Q: What does r2SCAN+rVV10 give for V2CoPd in P4/mmm?
A: The density of states within about 0.2 eV of the Fermi energy is 0.993 states/eV per atom and the average v_F is 3.464 10⁵ m/s.

Task: estimate the DFT-PBEsol result for the Mo₄NbTa₂Ti(112̄0) surface in No. 166 (11.3 Å film).
Answer: density of states within about 0.2 eV of the Fermi energy 0.922 states/eV per atom

Q: What does SG4 give for the PtMg₂SrGe(100) surface in No. 107 (6.6 Å film)?
A: The density of states within about 0.2 eV of the Fermi energy is 0.540 states/eV per atom.

Task: estimate the DFT-PBEsol result for a (010) film of AgPd₅ (about 12 Å thick).
Answer: density of states within about 0.2 eV of the Fermi energy 1.489 states/eV per atom

Task: estimate the DFT-r2SCAN result for the AgPd₂Sb(110) surface in No. 225 (9.1 Å film) (remark: doubtful).
Answer: density of states within about 0.2 eV of the Fermi energy 0.452 states/eV per atom

Q: What does r2SCAN+SOC give for the Nb₂TiCN₂(110) surface in No. 139 (4.3 Å film) (remark: doubtful)?
A: The density of states within about 0.2 eV of the Fermi energy is 0.504 states/eV per atom.

Task: estimate the DFT (LDA) result for a (0001) film of CuPt₂ (about 13 Å thick, with Pd for the outermost Pt) (remark: doubtful).
Answer: density of states within about 0.2 eV of the Fermi energy 0.959 states/eV per atom

Task: estimate the DFT-HSE06 result for the Co₂MoTi₃Si₃(010) surface in No. 38 (16.1 Å film).
Answer: density of states within about 0.2 eV of the Fermi energy 0.413 states/eV per atom

Q: What does DFT-r2SCAN give for the Pd₂GdSi(100) surface in No. 62 (11.0 Å film)?
A: The density of states within about 0.2 eV of the Fermi energy is 0.533 states/eV per atom, the near-E_F spin polarization is -3.30 % and the largest local magnetic moment (spin contribution) is 7.163 μ_B.

Task: estimate the BEEF-vdW result for the (110) surface of RuCuAl2 in Fm-3m (10.5 Å film).
Answer: density of states within about 0.2 eV of the Fermi energy 0.418 states/eV per atom

Task: estimate the vdW-DF3-opt2 result for the K₃Sb₂(110) surface in No. 15 (6.4 Å film).
Answer: density of states within about 0.2 eV of the Fermi energy 0.449 states/eV per atom

Q: What does r2SCAN+SOC give for the ZnSr₂Ba(110) surface in No. 123 (11.2 Å film)?
A: The density of states within about 0.2 eV of the Fermi energy is 1.213 states/eV per atom.

Q: What does DFT-PBEsol give for the InZn₂Ba₄(0001) surface in No. 166 (9.3 Å film)?
A: The density of states within about 0.2 eV of the Fermi energy is 0.936 states/eV per atom.

Task: estimate the DFT-HSE06 result for the NiScMg(110) surface in No. 123 (4.5 Å film).
Answer: density of states within about 0.2 eV of the Fermi energy 0.558 states/eV per atom

Q: What does DFT (LDA) give for the (100) surface of FeSb2O6 in P42/mnm (9.4 Å film)?
A: The density of states within about 0.2 eV of the Fermi energy is 0.303 states/eV per atom and the largest local magnetic moment (spin contribution) is 3.673 μ_B.

Task: estimate the DFT-PBEsol result for PtRu in No. 129.
Answer: density of states within about 0.2 eV of the Fermi energy 0.862 states/eV per atom and average v_F 5.276 10⁵ m/s

Q: What does DFT-PBEsol give for the Al₄AgLaGe₂(101̄0) surface in No. 166 (3.7 Å film)?
A: The density of states within about 0.2 eV of the Fermi energy is 0.670 states/eV per atom.

Task: estimate the DFT-PBEsol result for the AlIrLu(101̄0) surface in No. 189 (17.9 Å film).
Answer: density of states within about 0.2 eV of the Fermi energy 0.648 states/eV per atom

Q: What does DFT-PBEsol give for the SnCoTi(100) surface in No. 62 (12.4 Å film)?
A: The density of states within about 0.2 eV of the Fermi energy is 0.657 states/eV per atom.

Task: estimate the DFT-PBEsol result for the (10-10) surface of YRu2 in P63/mmc (4.5 Å film).
Answer: density of states within about 0.2 eV of the Fermi energy 1.581 states/eV per atom

Q: What does optPBE-vdW give for a (110) film of Al₃AuRu₂ (about 11 Å thick (on the ordered crystal's own axes), with Ga for the outermost Al)?
A: The density of states within about 0.2 eV of the Fermi energy is 0.355 states/eV per atom.

Q: What does DFT-r2SCAN give for the ZnNiRuSc(110) surface in No. 216 (4.3 Å film)?
A: The density of states within about 0.2 eV of the Fermi energy is 0.963 states/eV per atom.

Task: estimate the DFT-HSE06 result for a (100) film of BiHfMg (about 11 Å thick ({110} on the underlying tetragonal axes), with Cd for the outermost Mg).
Answer: density of states within about 0.2 eV of the Fermi energy 0.320 states/eV per atom

Q: What does DFT-PBEsol give for a (110) film of ZrAu2 (about 10 Å thick, with Cd for the outermost Au)?
A: The density of states within about 0.2 eV of the Fermi energy is 0.864 states/eV per atom.